{"compound": "gas-phase dissociative attachment (e + Al(SiCl3)Cl2 → SiCl3 + AlCl2⁻)", "method": "PBE0-D3(BJ)//ωB97X-D3(BJ)", "remark": "not checked against measurements", "E_th (thermochemical, 0 K) [eV]": 0.66}
{"compound": "clean Mo(110)", "system": "I atom (bonded to 3 Mo of the surface) of reacted EtI (split into C2H5 (on Mo) and I (on Mo)), coverage = 0.89/nm2", "method": "r2SCAN+rVV10", "remark": "other products may be lower", "shortest I–Mo bond length to the surface [Å]": 2.85, "distance from I to the farthest surface Mo atom bonded to it [Å]": 2.86, "height above the topmost non-hydrogen atom of the adsorbate-free surface [Å]": 2.3}
{"compound": "decomposition of adsorbed CH2NH to adsorbed CH2 and adsorbed NH on Al-terminated θ-CuAl2(001)", "method": "harmonic transition-state theory on optB88-vdW//rev-vdW-DF2", "remark": "the same calculation in rev-vdW-DF2 missed its lab check on barriers", "log10 of the forward rate constant in s⁻¹ at 200 °C": 0.3, "log10 of the forward rate constant in s⁻¹ at 300 °C": 2.7, "log10 of the forward rate constant in s⁻¹ at 400 °C": 4.4, "log10 k_b (s⁻¹ per site, unit coverages) at 300 °C": -7.3, "common logarithm of the reaction probability per molecule striking the surface from the gas at 300 °C": 0.0}
{"compound": "wurtzite ZnO", "space_group": "P63mc", "system": "Ca on Zn's site, neutral, averaged over directions", "method": "r2SCAN + T-matrix and Boltzmann transport", "remark": "this method missed its lab check", "defect concentration for a 10% reduction in lattice thermal conductivity at 300 K [cm^-3]": 3.2e+19, "defect concentration for a 50% reduction in lattice thermal conductivity at 300 K [cm^-3]": 5.7e+20}
{"compound": "Al4Ca", "space_group": "No. 139", "system": "aluminum-on-calcium antisite defect", "method": "r2SCAN + dilute-defect thermodynamics with r2SCAN vibrations", "remark": "not checked against measurements", "log10 c_eq (per lattice site) at 400 °C, stoichiometric composition": -7.1, "base-10 logarithm of the equilibrium number of defects per lattice site at 400 °C in off-stoichiometric material with 0.2 at.% excess aluminum": -2.8, "base-10 logarithm of the equilibrium number of defects per lattice site at 400 °C in off-stoichiometric material with 0.2 at.% excess calcium": -23.3}
{"compound": "tetragonal P4mm PbTiO3(001) ferroelectric capacitor with Pt(001) electrodes under short-circuit boundary conditions", "system": "17 cation planes thick, ending in TiO2, fcc Pt strained to fit the film, abrupt single-domain model, with Nb in place of all the outermost cations at its top interface, polarized toward the top interface", "method": "PBEsol on r2SCAN+rVV10 geometries", "remark": "not checked against measurements", "top-interface CBO shift from the stoichiometric-interface value [eV]": 0.39}
{"compound": "α-quartz SiO2", "space_group": "No. 154", "system": "complex of a hafnium dopant on a silicon site and the oxygen vacancy, spin-polarized, total moment 0 μB at charge state +2 and 1 μB at charge state +1, not the lowest-energy structure but a metastable one at charge state +1", "method": "HISS", "remark": "it has rearranged away from the named sites; one charge is never the lowest (negative U); an unsure charge correction; one vibration describes it poorly; such values missed their lab check", "S_HR in charge state +2, from the geometry of charge state +1": 60, "accepting-mode phonon energy ħΩ for charge state +2, along the +2/+1 configuration coordinate [meV]": 19, "S_HR in charge state +1, from the geometry of charge state +2": 110, "accepting-mode phonon energy ħΩ for charge state +1, along the +2/+1 configuration coordinate [meV]": 19, "PL FWHM (0 K, hole capture, initial charge +1) [eV]": 0.48}
{"compound": "gaseous HCHO", "system": "name: formaldehyde", "method": "binary-encounter-Bethe (BEB) theory on Hartree-Fock orbitals with an ωB97M-V threshold", "remark": "not checked against measurements", "electron-impact total ionization cross section (TICS) at 12 eV [Å²]": 0.0901, "electron-impact total ionization cross section (TICS) at 15 eV [Å²]": 0.341, "electron-impact total ionization cross section (TICS) at 20 eV [Å²]": 0.949, "electron-impact total ionization cross section (TICS) at 30 eV [Å²]": 2.16, "electron-impact total ionization cross section (TICS) at 50 eV [Å²]": 3.36, "electron-impact total ionization cross section (TICS) at 70 eV [Å²]": 3.75}
{"compound": "amorphous HfO2 with 6.7 OH per nm²", "system": "reaction C6H9* + H* → BuCCH at a full inhibitor layer of 1-hexyne (bound by BuCCH + OH* → C6H9* + H2O; 5.0 per nm²), 1.19 nm² cell", "method": "transition-state theory on HSE06-D3(BJ)//r2SCAN+rVV10", "remark": "r2SCAN+rVV10 missed its lab check on layers' densities and losses; one patch of a glass that a learned potential made; the loss may only thin the layer; the reference surface relaxed to a lower form", "log10 of the net rate per site in s⁻¹ at 150 °C, for this reaction in the absence of competing ones": 5.3, "log10 of the net rate per site in s⁻¹ at 250 °C, for this reaction in the absence of competing ones": 6.9, "log10 of the net rate per site in s⁻¹ at 350 °C, for this reaction in the absence of competing ones": 8.0, "log10 of the net rate per site in s⁻¹ at 450 °C, for this reaction in the absence of competing ones": 8.8}
{"compound": "amorphous In-Ga-Zn oxide (In:Ga:Zn = 2:1:3)", "system": "Ga atom (bonded to 4 O; 3.55 Å from the defect) at an O vacancy holding two H (charge 0; as two H on metals; the missing O was bonded to 1 In and 2 Zn; nearest metals Zn at 2.2 Å, In at 2.2 Å, Zn at 2.4 Å, In at 2.9 Å and Zn at 3.2 Å)", "method": "HSE06 on r2SCAN geometries", "remark": "such values missed their lab check; a learned potential made the glass", "⁷¹Ga quadrupolar coupling constant C_Q [MHz]": 16.3}
{"compound": "a-Al2O3 (7.2 OH/nm²)", "system": "inhibitor layer of benzenethiol (bound by PhSH + OH* → C6H5S* + H2O), surface cell area 1.11 nm²", "method": "ωB97M-V//r2SCAN+rVV10", "remark": "r2SCAN+rVV10 missed its lab check on layers' densities and losses; one patch of a glass that a learned potential made; the slab has a lower form", "differential reaction energy per molecule between coverages of 0 and 0.9 nm⁻² [eV]": -0.27, "differential reaction energy per molecule between coverages of 0.9 and 1.8 nm⁻² [eV]": -0.18}
{"compound": "TaN", "space_group": "No. 187", "system": "WC structure, uniaxial tensile stress along [0001] superimposed on a constant 8 GPa hydrostatic pressure, stress and strain measured from the pressurized state", "method": "DFT (r2SCAN)", "volume change at 15% tensile strain [%]": 10.8}
{"compound": "cubic diamond (C)", "system": "substitutional potassium dopant", "method": "DD-RSH-CAM", "(+1/0) CTL above the VBM [eV]": 2.30, "(+1/0) CTL below the CBM [eV]": 3.26, "(0/-1) CTL above the VBM [eV]": 3.38, "(0/-1) CTL below the CBM [eV]": 2.18, "(-1/-2) CTL above the VBM [eV]": 4.50, "(-1/-2) CTL below the CBM [eV]": 1.06}
{"compound": "[La(C2H4NO2)(H2O)8]²⁺ in aqueous solution", "system": "tricapped trigonal prismatic, singlet, ligand bound by 1 carboxyl O; ligand, in any protonation state: glycinate", "method": "B3LYP-D4/C-PCM with 12 explicit outer waters", "La–O(ligand carboxyl) bond distance (mean) [Å]": 2.526, "mean lanthanum–oxygen distance for inner-sphere water ligands [Å]": 2.694, "count of donated hydrogen bonds to outer-sphere water": 14, "no. of H-bonds accepted from outer H₂O": 6}
{"compound": "Si(110)/SiO2/HfO2 stack", "system": "Si atom (bonded to 3 Si at 2.31 to 2.33 Å; 0.0 Å from the defect's centre; 0.6 Å into the Si from the Si/SiO2 interface at the channel's lower face) at a Si dangling bond (backed by three Si, a centre of the Pb family) (charge -1; 0.6 Å into the Si from the Si/SiO2 interface at the channel's lower face) in a stack", "method": "HSE06 ΔSCF", "remark": "atoms' shifts narrowly missed their lab check; one small model of the interface; the frozen core made Si's shifts 12% too large in test molecules", "defect-induced shift in the Si 2p binding energy of the same atom [eV]": -1.51}
{"compound": "polar Pca2₁ HfO2 with anion-site N at 3.12% and charge-compensating O vacancies at 1.56% of the O sites", "system": "(111) film, ε_biaxial = -2%, Hf32O61N2 per cell, monodomain, long axis ∥ x_1, P (vs. fluorite) along +x_3", "method": "DFT (r2SCAN)", "remark": "not checked against measurements", "C44 [GPa]": 93, "C55 [GPa]": 96, "C66 [GPa]": 133}
{"compound": "the reaction WBr2* → WBr* + Br* on W(110)", "method": "harmonic transition-state theory on r2SCAN+rVV10//rev-vdW-DF2", "remark": "the same calculation in rev-vdW-DF2 missed its lab check on barriers", "log10 of the forward rate constant in s⁻¹ at 200 °C": 8.1, "log10 of the forward rate constant in s⁻¹ at 300 °C": 8.9, "log10 of the forward rate constant in s⁻¹ at 400 °C": 9.5, "log10 k_b (s⁻¹ per site, unit coverages) at 300 °C": 7.9}
{"compound": "amorphous In-Zn oxide (In:Zn = 2:1)", "system": "In atom (with a share of the trapped electrons; neighbours O at 2.16, 2.17 and 2.20 Å; nearest metal In at 3.33 Å; 1.71 Å from the defect) at an O vacancy (charge 0; the missing O was bonded to 3 In; nearest metals In at 1.7 Å, In at 1.8 Å, In at 2.8 Å, In at 3.3 Å and In at 3.7 Å)", "method": "LAK ΔSCF on r2SCAN geometries", "remark": "not checked against measurements; a learned potential made the glass", "In 3d binding energy relative to the average for indium in the defect-free film [eV]": -0.25}
{"compound": "Mg_Zn substitutional defect at the 180° DW on (11-20) in wz-ZnO", "system": "(11-20) armchair IDB, defect in the 0 charge state, 116 Å² of wall per defect, wall constrained to stay flat while moving", "method": "r2SCAN+rVV10", "remark": "not checked against measurements", "barrier to the wall stepping through the defect in the more favourable direction [eV]": 0.985, "energy barrier for the DW to step through the point defect, hard direction of motion [eV]": 0.985, "overall migration barrier of the domain wall past the defect in the easier direction [eV]": 0.989, "overall migration barrier of the domain wall past the defect in the harder direction [eV]": 0.989, "pristine-wall migration barrier for the same area of wall [eV]": 0.975}
{"compound": "amorphous oxide of In and Zn in the atomic ratio 1:3", "system": "O atom (bonded to 1 In and 3 Zn; 2.99 Å from the defect) at interstitial H (charge -1; as a hydroxyl; nearest metals In at 2.3 Å, Zn at 2.4 Å, Zn at 2.6 Å, In at 2.7 Å and Zn at 2.7 Å)", "method": "DFT (r2SCAN)", "remark": "such values missed their lab check; a learned potential made the glass; it may ionize in a larger cell; metals trap two of the electrons, and in HSE06 such forms are almost never as stable as charge +1; the sign means little, as η is near 1", "nuclear quadrupole coupling constant C_Q of ¹⁷O [MHz]": -3.45, "η_Q": 0.97}
{"compound": "single gas-phase pair of neutral Na and Xe atoms", "system": "classical trajectories on the repulsive branch of the lowest potential curve found, at the stated c.m. energy", "method": "scalar-relativistic MP2", "remark": "not checked against measurements", "momentum transfer cross-section σ_mt at a collision energy of 100 eV [Å²]": 3.91, "momentum transfer cross-section σ_mt at a collision energy of 300 eV [Å²]": 2.27, "momentum transfer cross-section σ_mt at a collision energy of 1000 eV [Å²]": 1.13}
{"compound": "clean Ru(0001)", "system": "reaction Ru(cymene)(chd) → C16H21Ru* + H* (by C-H scission; Ru(cymene)(chd) = (1,3-cyclohexadiene)(p-cymene)ruthenium) at a full inhibitor layer of acetylacetone (enol) (bound by Hacac → C5H7O2* + ½ H2; 2.5 per nm²), 1.57 nm² periodic slab, gas held at 10 Pa", "method": "transition-state theory on rev-vdW-DF2//r2SCAN+rVV10", "remark": "not checked against measurements; the inhibitors move aside, over an unknown barrier; with estimated vibrations", "Arrhenius activation energy of the reaction from the adsorbed state at 250 °C [eV]": 1.78, "log10(k/s⁻¹) from the adsorbed state at 250 °C": -4.8, "log10 of the reaction probability per impingement at T = 250 °C": -16.2}
{"compound": "V_Si near the interface of SiO2 on the polar faces of 4H-SiC", "system": "0.7 Å into the 4H-SiC from interface 1, the Si face, (0001), of 4H-SiC against SiO2, at a site bonded to 3 C + 1 O", "method": "hybrid DFT (HSE06)", "remark": "one site in one model", "total spin magnetization in charge state -3 [μ_B]": 1, "R_min(C-C) across the vacancy (charge -3) [Å]": 3.28, "Hirshfeld spin on the main spin-bearing atom, C, q = -3 [μ_B]": 0.55}
{"compound": "a-InGaZnO4 (6.9 OH/nm²)", "system": "Si atom (in Cl5Si2; bonded to 3 Cl and Si) of the adsorbed product of the step O-H* + Si2Cl6 → O-Si(SiCl3)Cl2* + HCl (SiCl3 = trichlorosilyl), coverage = 0.86/nm2", "method": "r2SCAN ΔSCF on r2SCAN+rVV10 geometries", "remark": "not checked against measurements; one small patch, and a learned potential made the glass; the surface is metastable, as it has a lower form; the product may have lower forms", "Si 2p3/2 XPS chemical shift referenced to the Si atom bonded to Si and 3 Cl in the free Si2Cl6 molecule [eV]": -1.28, "initial-state Si 2p3/2 binding energy shift with respect to Si bound to 3 Cl and another Si in gaseous Si2Cl6 [eV]": -0.42, "final-state contribution to the Si 2p3/2 core-level shift relative to Si bonded to 3 Cl and Si in gas-phase Si2Cl6 [eV]": -0.86}